Simulation summary

At the r²SCAN level, an O atom (bonded to 1 In and 2 Ga; 2.65 Å from the defect) at an O vacancy holding one H (charge -1; as H on metal; the missing O was bonded to 2 In and 2 Ga; nearest metals Ga at 1.7 Å, Ga at 1.9 Å, In at 2.9 Å, In at 3.4 Å and In at 3.4 Å) in a-In–Ga–Zn–O with cation ratio In:Ga:Zn = 3:2:1 (remark: not checked against measurements; a learned potential made the glass; it may ionize in a larger cell; metals trap two of the electrons, and in HSE06 such forms are almost never as stable as charge +1; includes a lasting rearrangement of the glass; without the cell's charged background, about 0.2 eV higher per unit of positive charge; with the core hole its sign may differ) shows an initial-state ΔBE(O 1s) vs. the O mean in the defect-free film of 0.44 eV and an initial-state ΔBE(O 1s) vs. the same atom without the defect of 0.18 eV.